Relaxed structures from a DFT study of Si on Al's site at the Sb core of the 30° Shockley partial in AlSb (F-43m)

They can include metastable forms and reference structures, such as a clean host or a free molecule. Learned potentials proposed many of the starting structures, and made any amorphous part.

The defect in the dipole's cell (Al287Sb288Si, charge -3, net moment 1 μB), relaxed in r2SCAN:
576
Lattice="23.3494 -21.4254 1.0394 22.1577 21.4254 -0.9375 0 0 17.4789" pbc="T T T"
Sb 13.615 10.239 -0.407
Al 16.154 11.125 -0.272
Al 31.305 11.164 -0.323
Sb 18.724 6.675 -0.225
Sb 26.314 6.678 -0.188
Al 21.253 7.562 -0.186
Al 28.827 7.571 -0.242
Sb 21.235 10.239 -0.197
Sb 28.8 10.245 -0.239
Al 23.761 11.132 -0.188
Sb 16.185 13.809 -0.24
Al 18.724 14.696 -0.158
Al 26.302 14.709 -0.17
Sb 23.777 13.809 -0.145
Sb 18.793 17.372 -0.062
Sb 26.362 17.382 -0.094
Al 16.439 0.438 0.039
Al 21.332 18.28 -0.029
Sb 13.939 -0.467 0.101
Al 29.272 -3.12 0.247
Al 14.104 -3.123 0.264
Sb 34.465 -3.911 0.412
Al 11.644 -6.706 0.501
Al 34.447 -6.617 0.52
Sb 11.594 -4.019 0.5
Sb 9.141 -7.603 0.666
Al 6.731 -3.129 0.816
Al 37.025 -3.067 0.908
Sb 6.867 -0.464 0.996
Al 4.379 0.458 1.044
Sb 44.861 -0.464 1.186
Al 42.374 0.449 1.243
Sb 4.632 3.131 1.324
Sb 37.19 -0.406 1.367
Al 7.208 3.984 1.402
Sb 7.252 6.674 1.493
Al 37.577 4.08 1.618
Sb 37.624 6.741 1.66
Al 9.804 7.535 1.686
Sb 12.412 3.039 1.814
Sb 35.069 3.261 1.807
Al 32.587 7.629 1.803
Sb 32.572 10.289 1.835
Al 12.348 11.164 1.754
Al 14.94 3.97 1.944
Sb 14.905 6.66 1.86
Sb 30.095 6.687 1.933
Al 17.437 7.556 1.948
Sb 17.43 10.239 1.926
Sb 20.075 3.11 2.049
Al 30.154 4.009 1.996
Sb 22.527 6.673 2.005
Al 25.046 7.562 1.998
Sb 25.019 10.236 1.993
Al 19.963 11.128 1.985
Al 27.537 11.129 1.957
Sb 19.987 13.808 2.028
Sb 27.538 13.799 2.002
Al 22.517 14.704 2.049
Sb 32.738 -0.453 2.11
Sb 27.651 3.11 2.058
Al 22.593 3.998 2.066
Sb 22.582 17.38 2.141
Al 25.116 18.292 2.12
Sb 17.744 -0.457 2.223
Sb 25.305 -0.46 2.21
Al 20.242 0.439 2.202
Al 27.812 0.436 2.171
Al 12.605 0.382 2.268
Sb 20.396 -18.296 2.4
Al 22.921 -17.393 2.366
Sb 22.997 -14.716 2.447
Sb 22.934 -4.018 2.371
Al 17.858 -3.127 2.376
Al 25.454 -3.131 2.377
Al 17.978 -13.804 2.508
Al 25.528 -13.824 2.461
Sb 17.984 -11.135 2.535
Sb 25.554 -11.147 2.486
Al 28.09 -10.267 2.535
Al 20.502 -10.248 2.486
Sb 20.479 -7.577 2.466
Sb 28.08 -7.588 2.501
Al 15.427 -6.698 2.531
Al 22.999 -6.69 2.45
Sb 15.353 -4.034 2.457
Sb 30.567 -4.014 2.473
Al 33.091 -3.077 2.529
Al 12.935 -10.26 2.647
Al 30.612 -6.692 2.577
Al 35.05 0.72 2.614
Sb 33.172 -11.188 2.68
Sb 12.918 -7.595 2.664
Sb 35.718 -7.56 2.736
Al 10.383 -3.098 2.782
Al 7.892 -6.727 2.878
Al 38.267 -6.704 2.975
Sb 7.912 -4.074 2.97
Sb 38.326 -4.023 3.068
Al 40.889 -3.146 3.172
Sb 3.101 -0.449 3.216
Al 8.133 0.443 3.197
Al 0.604 0.452 3.288
Sb 41.136 -0.475 3.409
Sb 10.494 -0.581 3.472
Al 38.643 0.399 3.509
Sb 8.466 3.099 3.604
Sb 38.8 3.1 3.751
Al 11.062 3.895 3.934
Sb 11.072 6.607 3.903
Al 36.365 7.633 3.855
Al 33.865 4.186 4.001
Sb 33.829 6.825 3.995
Al 13.604 7.541 4.019
Sb 13.614 10.242 3.964
Al 31.31 11.144 4.046
Sb 18.727 6.676 4.145
Al 28.83 7.571 4.124
Sb 28.799 10.24 4.129
Al 16.151 11.132 4.1
Sb 16.178 13.819 4.134
Sb 16.267 3.096 4.158
Sb 31.423 3.111 4.167
Al 18.786 3.999 4.217
Al 26.38 3.998 4.237
Sb 26.316 6.673 4.18
Al 21.253 7.562 4.184
Sb 21.233 10.238 4.172
Al 23.758 11.13 4.182
Sb 23.771 13.806 4.225
Al 18.72 14.7 4.216
Al 26.292 14.707 4.201
Al 31.518 0.414 4.319
Sb 23.87 3.107 4.26
Sb 18.783 17.377 4.319
Sb 26.339 17.38 4.29
Al 21.324 18.283 4.342
Sb 14.035 -0.477 4.427
Sb 21.526 -0.455 4.394
Sb 29.021 -0.462 4.398
Al 16.509 0.428 4.416
Al 24.03 0.434 4.382
Sb 24.171 -18.293 4.54
Al 21.65 -3.125 4.54
Al 19.144 -17.4 4.601
Al 26.717 -17.397 4.557
Sb 26.791 -14.717 4.643
Al 21.738 -13.824 4.64
Sb 24.267 -7.584 4.644
Al 19.208 -6.686 4.647
Sb 19.138 -4.016 4.567
Sb 26.735 -4.027 4.584
Al 29.259 -3.124 4.624
Sb 19.218 -14.72 4.677
Al 29.339 -13.844 4.714
Sb 29.368 -11.155 4.731
Sb 21.758 -11.148 4.668
Al 24.284 -10.258 4.668
Al 16.721 -10.246 4.726
Sb 16.696 -7.58 4.711
Al 26.796 -6.701 4.672
Al 14.111 -3.141 4.657
Sb 14.207 -11.134 4.816
Al 31.909 -10.262 4.843
Sb 31.921 -7.564 4.785
Sb 34.482 -3.91 4.777
Al 11.679 -6.767 4.896
Al 34.453 -6.617 4.887
Sb 11.652 -4.13 4.885
Sb 9.151 -7.623 5.033
Al 6.697 -3.117 5.178
Al 35.104 0.72 5.229
Al 37.064 -3.102 5.257
Sb 6.812 -0.44 5.351
Al 4.342 0.463 5.431
Sb 44.833 -0.459 5.561
Al 42.332 0.446 5.639
Sb 37.415 -0.473 5.717
Sb 4.622 3.135 5.702
Al 7.196 3.998 5.786
Sb 7.248 6.683 5.874
Al 37.601 4.087 5.951
Sb 37.629 6.749 6.017
Sb 35.111 3.237 6.129
Al 9.804 7.534 6.059
Al 12.347 11.166 6.125
Sb 12.408 3.027 6.171
Sb 14.902 6.652 6.226
Al 32.58 7.635 6.209
Sb 32.571 10.29 6.223
Al 14.938 3.96 6.306
Al 30.143 4.012 6.334
Sb 30.088 6.687 6.304
Al 17.435 7.552 6.315
Sb 17.428 10.235 6.293
Al 27.535 11.123 6.325
Sb 20.083 3.112 6.419
Sb 27.641 3.108 6.427
Al 22.598 3.998 6.437
Sb 22.529 6.673 6.374
Al 25.048 7.56 6.365
Sb 25.016 10.233 6.362
Al 19.961 11.123 6.354
Sb 19.985 13.801 6.395
Sb 27.531 13.79 6.37
Al 22.513 14.699 6.418
Sb 32.951 -0.393 6.464
Sb 22.57 17.374 6.511
Al 25.096 18.288 6.494
Sb 17.791 -0.46 6.603
Sb 25.275 -0.465 6.593
Al 12.66 0.364 6.567
Al 20.277 0.442 6.576
Al 27.771 0.434 6.568
Al 22.914 -17.394 6.737
Sb 22.925 -4.02 6.74
Al 25.445 -3.134 6.748
Sb 20.386 -18.298 6.772
Sb 22.995 -14.716 6.817
Al 25.528 -13.824 6.829
Sb 20.474 -7.576 6.835
Al 22.994 -6.691 6.82
Sb 15.385 -4.037 6.837
Sb 30.591 -3.992 6.837
Al 17.882 -3.13 6.755
Al 17.981 -13.799 6.873
Sb 17.983 -11.131 6.903
Sb 25.556 -11.145 6.855
Al 28.093 -10.262 6.906
Al 20.5 -10.246 6.855
Sb 28.089 -7.58 6.871
Al 15.437 -6.703 6.907
Al 30.624 -6.676 6.944
Al 33.121 -3.043 6.885
Al 12.949 -10.301 7.03
Sb 12.949 -7.655 7.048
Sb 33.172 -11.189 7.052
Sb 35.715 -7.559 7.109
Al 10.422 -3.253 7.123
Al 7.883 -6.734 7.231
Sb 7.898 -4.081 7.324
Al 38.261 -6.699 7.355
Sb 38.308 -4.016 7.465
Al 40.87 -3.134 7.552
Sb 10.45 -0.661 7.579
Sb 3.074 -0.455 7.59
Al 8.061 0.425 7.578
Al 0.596 0.457 7.65
Sb 41.048 -0.455 7.816
Al 38.545 0.478 7.959
Sb 8.474 3.076 7.973
Sb 38.781 3.154 8.133
Al 36.37 7.603 8.231
Al 11.073 3.879 8.303
Al 33.862 4.057 8.345
Sb 11.073 6.595 8.272
Sb 13.613 10.238 8.332
Sb 33.855 6.727 8.354
Al 13.604 7.538 8.386
Al 31.3 11.16 8.415
Sb 16.27 3.098 8.523
Sb 31.385 3.135 8.526
Sb 18.728 6.677 8.514
Al 28.826 7.564 8.497
Sb 21.232 10.239 8.542
Sb 28.797 10.235 8.499
Al 16.153 11.125 8.468
Sb 16.183 13.809 8.5
Al 31.598 0.472 8.608
Sb 23.873 3.107 8.634
Al 18.788 4 8.583
Al 26.383 4.001 8.61
Sb 26.312 6.674 8.552
Al 21.254 7.562 8.553
Al 23.757 11.13 8.551
Sb 23.768 13.806 8.596
Al 18.722 14.695 8.582
Al 26.29 14.707 8.566
Sb 29.092 -0.453 8.735
Sb 18.79 17.372 8.68
Sb 26.335 17.379 8.657
Al 21.33 18.279 8.714
Sb 14.044 -0.474 8.78
Sb 21.525 -0.458 8.783
Al 16.516 0.429 8.767
Al 24.022 0.435 8.769
Sb 24.168 -18.29 8.91
Al 26.711 -17.39 8.929
Sb 19.145 -4.022 8.95
Al 21.655 -3.128 8.917
Al 19.144 -17.392 8.976
Sb 19.215 -14.714 9.048
Sb 26.788 -14.712 9.014
Al 21.737 -13.821 9.01
Sb 21.759 -11.144 9.037
Al 24.285 -10.255 9.036
Sb 24.27 -7.58 9.011
Al 19.21 -6.691 9.023
Al 26.8 -6.695 9.04
Sb 26.742 -4.019 8.95
Al 14.117 -3.142 9.019
Al 29.27 -3.12 8.986
Al 29.337 -13.842 9.093
Sb 29.367 -11.154 9.105
Al 16.719 -10.255 9.1
Sb 16.698 -7.587 9.088
Sb 14.209 -11.162 9.204
Al 31.908 -10.262 9.213
Sb 31.917 -7.565 9.156
Sb 34.465 -3.91 9.152
Al 11.688 -6.81 9.251
Al 34.448 -6.616 9.26
Sb 11.68 -4.185 9.272
Sb 9.144 -7.612 9.395
Al 6.69 -3.113 9.532
Al 37.026 -3.066 9.646
Sb 6.772 -0.437 9.762
Al 4.304 0.463 9.801
Sb 44.851 -0.464 9.921
Al 42.368 0.449 9.979
Sb 37.194 -0.405 10.106
Sb 4.617 3.132 10.071
Al 7.202 3.972 10.159
Sb 7.25 6.664 10.246
Al 37.578 4.081 10.359
Sb 37.623 6.742 10.406
Al 9.803 7.526 10.427
Sb 35.069 3.26 10.546
Al 32.587 7.623 10.542
Al 12.347 11.162 10.493
Sb 12.433 3.039 10.552
Sb 14.909 6.665 10.595
Sb 32.574 10.281 10.571
Al 14.953 3.978 10.673
Al 30.154 4.007 10.736
Sb 22.527 6.674 10.745
Sb 30.094 6.683 10.674
Al 17.441 7.56 10.685
Al 25.046 7.561 10.737
Sb 17.431 10.241 10.665
Sb 25.018 10.235 10.732
Al 19.963 11.128 10.726
Al 27.536 11.126 10.691
Sb 27.534 13.795 10.734
Sb 10.343 -0.645 10.838
Sb 32.739 -0.452 10.849
Sb 20.077 3.112 10.789
Sb 27.65 3.109 10.799
Al 22.594 3.999 10.806
Sb 19.984 13.807 10.769
Al 22.514 14.702 10.791
Al 27.811 0.435 10.914
Sb 22.576 17.377 10.89
Al 25.107 18.288 10.87
Sb 17.769 -0.46 10.976
Sb 25.304 -0.46 10.957
Al 12.754 0.385 10.952
Al 20.259 0.441 10.953
Sb 20.392 -18.296 11.139
Al 22.916 -17.391 11.106
Sb 22.935 -4.017 11.113
Al 17.875 -3.129 11.13
Al 25.454 -3.131 11.118
Sb 22.994 -14.714 11.186
Al 17.977 -13.804 11.249
Al 25.526 -13.822 11.2
Sb 25.552 -11.145 11.225
Al 20.502 -10.248 11.227
Sb 20.479 -7.576 11.209
Sb 28.079 -7.587 11.242
Al 22.999 -6.689 11.191
Sb 15.371 -4.034 11.213
Sb 30.566 -4.014 11.212
Sb 17.984 -11.134 11.277
Al 28.089 -10.267 11.278
Al 15.435 -6.701 11.278
Al 30.612 -6.692 11.316
Al 33.09 -3.076 11.268
Sb 33.171 -11.195 11.42
Al 12.947 -10.294 11.409
Sb 12.942 -7.64 11.431
Al 10.4 -3.2 11.425
Al 35.052 0.719 11.353
Sb 35.717 -7.562 11.476
Al 7.886 -6.728 11.596
Al 38.265 -6.704 11.715
Sb 7.9 -4.073 11.68
Sb 38.325 -4.023 11.808
Al 40.888 -3.147 11.913
Sb 3.048 -0.454 11.968
Al 8.183 0.383 11.967
Al 0.567 0.456 12.036
Sb 41.139 -0.476 12.151
Al 38.645 0.397 12.25
Sb 8.497 3.055 12.345
Sb 38.8 3.098 12.492
Sb 11.077 6.598 12.642
Al 36.367 7.628 12.608
Al 11.078 3.885 12.674
Al 33.866 4.185 12.742
Sb 33.83 6.825 12.736
Sb 13.614 10.24 12.703
Al 13.607 7.54 12.756
Al 16.151 11.132 12.84
Al 31.313 11.135 12.779
Sb 16.264 3.102 12.894
Sb 31.423 3.112 12.908
Sb 18.727 6.677 12.884
Sb 26.317 6.674 12.92
Al 21.254 7.563 12.924
Al 28.83 7.571 12.864
Sb 21.236 10.24 12.912
Sb 28.799 10.242 12.866
Al 23.761 11.132 12.921
Sb 16.177 13.819 12.874
Al 26.299 14.71 12.933
Sb 23.869 3.108 13.002
Al 18.786 3.999 12.956
Al 26.38 3.999 12.977
Sb 23.776 13.809 12.964
Al 18.719 14.699 12.957
Sb 26.365 17.383 13.034
Sb 29.024 -0.462 13.14
Al 16.487 0.434 13.134
Al 24.027 0.436 13.131
Al 31.52 0.414 13.059
Sb 18.781 17.376 13.061
Al 21.322 18.283 13.088
Sb 14.004 -0.47 13.184
Sb 21.521 -0.453 13.152
Sb 24.163 -18.291 13.282
Al 19.143 -17.4 13.342
Al 26.709 -17.391 13.298
Sb 19.15 -4.016 13.319
Sb 26.736 -4.026 13.325
Al 21.659 -3.123 13.286
Sb 19.218 -14.721 13.417
Sb 26.787 -14.713 13.384
Al 21.738 -13.825 13.38
Sb 21.759 -11.148 13.408
Al 24.284 -10.258 13.408
Sb 24.269 -7.584 13.384
Al 19.213 -6.685 13.394
Al 26.797 -6.7 13.412
Al 14.121 -3.128 13.404
Al 29.259 -3.124 13.364
Al 29.339 -13.85 13.462
Sb 29.368 -11.16 13.473
Al 16.724 -10.246 13.471
Sb 16.7 -7.579 13.459
Sb 31.92 -7.566 13.524
Sb 34.481 -3.911 13.516
Sb 14.212 -11.14 13.583
Al 31.909 -10.264 13.581
Al 11.669 -6.775 13.625
Al 34.453 -6.619 13.627
Sb 11.63 -4.109 13.639
Sb 9.148 -7.63 13.751
Al 6.721 -3.094 13.89
Al 37.063 -3.103 13.997
Al 35.106 0.718 13.969
Sb 6.789 -0.426 14.123
Al 4.316 0.469 14.151
Sb 44.825 -0.46 14.318
Al 42.326 0.446 14.387
Sb 4.625 3.135 14.435
Sb 37.417 -0.475 14.458
Al 7.216 3.961 14.522
Sb 7.254 6.656 14.613
Al 37.603 4.082 14.694
Sb 37.633 6.742 14.764
Al 9.803 7.53 14.794
Sb 12.405 3.008 14.926
Sb 35.112 3.236 14.869
Al 32.582 7.638 14.949
Al 12.346 11.163 14.864
Al 14.933 3.958 15.046
Sb 14.899 6.649 14.966
Sb 30.089 6.692 15.044
Sb 17.429 10.233 15.032
Sb 32.571 10.296 14.963
Sb 10.288 -0.738 15.108
Al 30.145 4.015 15.074
Sb 22.531 6.676 15.114
Al 17.433 7.549 15.055
Al 25.051 7.567 15.105
Sb 25.026 10.244 15.101
Al 19.962 11.123 15.094
Al 27.547 11.138 15.064
Sb 19.989 13.801 15.135
Sb 27.55 13.815 15.104
Sb 32.954 -0.393 15.204
Sb 20.077 3.114 15.16
Sb 27.643 3.111 15.167
Al 22.596 4 15.178
Al 22.518 14.7 15.158
Al 25.11 18.292 15.229
Sb 25.278 -0.464 15.336
Al 20.24 0.442 15.322
Al 27.773 0.437 15.309
Sb 22.582 17.376 15.251
Sb 17.735 -0.45 15.351
Al 12.681 0.341 15.353
Sb 20.383 -18.299 15.513
Al 22.911 -17.394 15.478
Sb 22.931 -4.02 15.484
Al 17.882 -3.119 15.496
Al 25.449 -3.133 15.489
Sb 22.993 -14.716 15.558
Al 17.983 -13.802 15.614
Al 25.526 -13.824 15.571
Sb 17.987 -11.134 15.645
Sb 25.556 -11.145 15.595
Al 28.093 -10.26 15.644
Al 20.504 -10.248 15.596
Sb 20.48 -7.578 15.578
Sb 28.089 -7.579 15.61
Al 15.434 -6.697 15.648
Al 22.998 -6.691 15.561
Sb 15.383 -4.029 15.579
Sb 30.592 -3.993 15.577
Al 33.121 -3.043 15.625
Al 30.624 -6.677 15.683
Sb 33.171 -11.193 15.789
Al 12.939 -10.27 15.78
Sb 12.928 -7.607 15.803
Sb 35.714 -7.561 15.849
Si 10.414 -3.19 15.792
Al 7.919 -6.743 15.961
Sb 7.957 -4.063 16.038
Al 38.259 -6.7 16.096
Sb 38.307 -4.017 16.205
Al 40.867 -3.136 16.293
Sb 3.093 -0.453 16.335
Al 8.198 0.367 16.321
Al 0.608 0.456 16.399
Sb 41.047 -0.458 16.563
Al 38.544 0.475 16.702
Sb 8.503 3.043 16.714
Sb 38.782 3.149 16.875
Al 11.077 3.895 17.048
Sb 11.075 6.605 17.011
Al 36.368 7.609 16.968
Al 33.863 4.059 17.084
Sb 33.855 6.73 17.094
Al 13.607 7.539 17.127
Al 31.6 0.473 17.347
Sb 16.256 3.105 17.267
Sb 31.386 3.137 17.266
Al 18.782 3.997 17.325
Al 26.383 4.003 17.349
Sb 23.872 3.108 17.373
Sb 21.514 -0.457 17.515
Sb 29.095 -0.453 17.474
Al 24.014 0.436 17.504
Sb 24.171 -18.29 17.648
Al 19.144 -17.393 17.717
Al 26.716 -17.393 17.665
Sb 19.143 -4.02 17.686
Sb 26.745 -4.019 17.691
Al 21.653 -3.127 17.656
Sb 19.217 -14.715 17.788
Sb 26.79 -14.715 17.753
Al 21.739 -13.823 17.751
Al 29.339 -13.842 17.821
Sb 29.367 -11.155 17.839
Sb 21.762 -11.146 17.777
Al 16.719 -10.255 17.838
Al 24.287 -10.256 17.777
Sb 16.697 -7.587 17.825
Sb 24.273 -7.581 17.752
Al 19.209 -6.69 17.76
Al 26.802 -6.695 17.779
Sb 14.207 -11.152 17.94
Al 31.908 -10.262 17.95
Sb 31.917 -7.565 17.894
